Calculated properties

Formula; Symmetry; Method; Result
monoclinic CuZnGaO2(SO4); Cc; the study of doping limits (r²SCAN, against HSE06's band edges); n-type doping limit below the CBM 1.45 eV
BaY2O4; Pnma; the study of doping limits (r²SCAN, against HSE06's band edges); "n-type doping limit below the CBM 0.11 eV; p-type doping limit above the VBM 0.70 eV"